Calculated properties

## pristine (110) facet of rutile-type SnO2, N atom (in C9H17HfN2; bonded to 2 C and Hf; N-C 1.41 to 1.44 Å, N-Hf 2.12 Å) of reacted HfCp(NMe2)3 (split into C9H17HfN2 (on O) and C2H6N (on Sn)), surface concentration Γ = 0.78 nm⁻²
r2SCAN ΔSCF on r2SCAN+rVV10 geometries results
remark: its lab check passed, but had no case like this; other products may be lower
binding energy Eb of the nitrogen 1s level with respect to the vacuum level of the surface without adsorbates (calibrated to one measured line): 403.93 eV

## restructured a-Si3N4 with NH2 and NH, one impact of a neutral 25 eV Ne atom, normally incident, aim offset 0.1 Å from the highest Si atom, line passing H (0.7 Å above the top) at 0.60 Å and N (at the top) at 0.66 Å, slab 0 K, depth origin at the host's highest atom, increasing downward, negative above
r2SCAN molecular dynamics results
remark: one trajectory, not a mean; a learned potential made the glass
potential energy gain after 0.8 fs: 0.01 eV
potential energy gain after 5 fs: 0.04 eV
potential energy gain after 9.3 fs: 0.66 eV
potential energy gain after 13.6 fs: 4.56 eV
potential energy gain after 17.8 fs: 8.71 eV
potential energy gain after 19.7 fs: 8.73 eV

## the aqueous cleavage of the Si-N bond of Si(NH2)3-NH2 (a cluster model of silicon nitride) by HF with H3PO4, 3 further explicit waters, etchant at 1 mol/L, its parts already together, an alternative to the lowest path found, associative path
ωB97M-V/C-PCM//B3LYP-D4 results
remark: this method missed its lab check; rough, as a constrained structure stands in for a saddle; ωB97M-V's Si-N barriers are far below those from measured etch rates
activation free energy at 25 °C (largest rise from the reactants or any earlier minimum): 38.4 kJ mol⁻¹

## alpha-Al2O3 (R-3c), C-for-Al substitution adjacent to a Ga-for-Al substitution (C_{Al}–Ga_{Al}), 0 charge state, S = 1/2, symmetry close to C1
DD-PBE0 on HSE06 geometries results
remark: this charge is never the stable one
total aluminum spin population: 0.04 electrons
total carbon spin population: 0.68 electrons
total gallium spin population: 0.01 electrons
total oxygen spin population: 0.27 electrons

## hexagonal La2O3 (P-3m1), Cr-for-La substitution (Cr_{La}), spin magnetic moments of 5 and 4 μB in charge states -2 and -3, respectively
HISS results
remark: one charge is never the lowest (negative U); the spin is unsure; it has rearranged away from the named sites; from an extrapolated curve; such barriers missed their lab check, and real ones can be far lower
electron capture barrier from Marcus theory (initial charge state -2): 0.07 eV

## reaction Cu(hfac)(cod)* → Cu(hfac)* + cod* on Al-terminated θ-CuAl2(001) precovered with 1.6 CH3CH(CH2)CH3 per nm², 1.83 nm² cell, cod: 1,5-cyclooctadiene, hfac: hexafluoroacetylacetonate
harmonic transition-state theory on r2SCAN+rVV10//rev-vdW-DF2 results
remark: the same calculation in rev-vdW-DF2 missed its lab check on clean surfaces' barriers; the layer has a lower arrangement that the search missed; the saddle has no imaginary mode on a rigid slab; the surface itself rearranges; the layer rearranges into a lower form than its reference; may be too fast, as any rise to the separated fragments isn't counted; further bonds break past the saddle
log10 of the reactive uptake coefficient at 300 °C, excluding site blocking by the layer: 0.0

## Ta_1 on Al(110)
DFT-PBEsol results
remark: the same calculation in r2SCAN+rVV10 missed its lab check on barriers; the adatom is metastable, as it's lower once it enters or rearranges the surface; it may sink or react before it hops
ΔE_hop, easy direction: 2.479 eV

## wurtzite AlN (P6_3mc), C-for-N substitution adjacent to a S-for-N substitution (C_{N}–S_{N}), charge +1, spin 1/2, about Cs symmetry, nucleus: S with 4 Al at 2.21 to 2.30 Å, part of the defect, 2.96 Å from the atom with the most spin
PBEsol on HSE06 geometries results
remark: the isotropic part lacks core polarization
isotropic component of the sulfur-33 hyperfine interaction: 26.4 MHz
dipolar part T of the ³³S hyperfine tensor (A∥ = A_iso + 2T): 9.05 MHz

## free-standing HfO2 slab (parent phase: monoclinic P21/c, orientation: (001), cation layers: 6), 2×1 supercell, non-passivated, 2 La_Hf and 1 V_O in each 53 Å² cell, dopants placed in the interior (middle) layers
r2SCAN+rVV10 results
remark: not checked against measurements; the doped film is only metastable
average change in bond vectors upon doping, cation layer 1 counted inward from the surface, mean over both sides: 0.07 Å
average change in bond vectors upon doping, cation layer 2 counted inward from the surface, mean over both sides: 0.14 Å
average change in bond vectors upon doping, cation layer 3 counted inward from the surface, mean over both sides: 0.42 Å

## zinc blende Al0.75Sc0.25N with Mg on 2.08% of the cation sites and Hf on 2.08% of the cation sites, stress-free, one quasi-random Al34Sc12HfMgN48 cell
r2SCAN+rVV10 results
V per cation: 22.91 Å^3

## Ge(111) with a single hydrogen atom chemisorbed on each first-layer germanium atom, etch step (*Ge)GeH3 + HF(g) + H2O(g) → *GeH + GeH3F(g) + H2O(g) (HF breaking the last Ge-Ge back bond, with H2O as the proton's relay), cell area 1.25 nm²
HSE06-D3(BJ)//r2SCAN+rVV10 with a ωB97M-V cluster correction results
remark: r2SCAN+rVV10 missed its lab check on barriers
E_act (adsorbed reactants → TS): 1.72 eV
ΔE‡ measured from the separated reactants: 1.08 eV
reverse barrier from the adsorbed products: 1.48 eV

## α-cristobalite SiO2(101) terminated by 4.9 non-geminal single silanol groups per nm², reaction O-Fe(C5H5)* + N2H4 → O-Fe(NHNH2)* + CpH (co-reactant's ligand exchange; following O-H* + FeCp2 → O-Fe(C5H5)* + CpH; the grafted Fe is bonded to one O and one OH of the surface), 1.63 nm² supercell
transition-state theory on r2SCAN+rVV10 results
remark: this method missed its lab check on barriers; a lower path may exist; the products lie above the transition state
log10 of the reaction rate per free site in s⁻¹ from the gas at 1 Torr and 200 °C: -2.2
log10 of the reaction rate per free site in s⁻¹ from the gas at 1 Torr and 300 °C: -1.7
log10 of the reaction rate per free site in s⁻¹ from the gas at 1 Torr and 400 °C: -1.3
log10 of the rate coefficient in s⁻¹ for crossing the barrier out of the adsorbed state at 100 °C: -5.0
log10 of the rate coefficient in s⁻¹ for crossing the barrier out of the adsorbed state at 200 °C: -1.3
log10 of the rate coefficient in s⁻¹ for crossing the barrier out of the adsorbed state at 300 °C: 1.1

## SiHCl(a) → SiH(a) + Cl(a) on the Rh(100) facet
rev-vdW-DF2 results
remark: this method missed its lab check; the saddle is mainly another motion than the bond's breaking
energy barrier for the surface reaction from the adsorbed initial state: 0.01 eV

## ordered Hf0.5Zr0.5O2 (Pc), Co-for-Hf substitution (Co_{Hf}), polar orthorhombic phase, Hf and Zr in alternate (001) planes, charge -2, spin 3/2, about C1 symmetry, nucleus: O with 2 Zr at 2.11 to 2.21 Å, 1 Co at 2.14 Å and 1 Hf at 2.19 Å, 2.14 Å from the atom with the most spin
DFT-HSE06 results
¹⁷O A-tensor eigenvalue of smallest magnitude: -8.39 MHz
¹⁷O principal hyperfine coupling constant (middle by magnitude): -8.58 MHz
¹⁷O principal hyperfine coupling constant (largest in magnitude): -15.1 MHz
core correction A1c to the ¹⁷O Fermi-contact hyperfine coupling: 1.11 MHz

## hydroxylated m-HfO2(-111) with 2.3 terminal and 2.3 bridging OH groups per nm², band of the C-H stretch of CH2 bonded to C and Ga (the lower in wavenumber of 2 such; one mode per cell) at the reacting site after the step O-H* + GaEt3 → O-GaEt2* + C2H6, 1.3 nm² surface cell
rev-vdW-DF2 results
remark: the product may have lower forms
avg. bond length (stretching bonds): 1.111 Å

## RuSi (Pm-3m)
optB86b-vdW on r2SCAN geometries results
formation enthalpy: -0.59 eV per atom
observed: RuSi (phase not stated): formation enthalpy = -67 kJ/mol (298 K)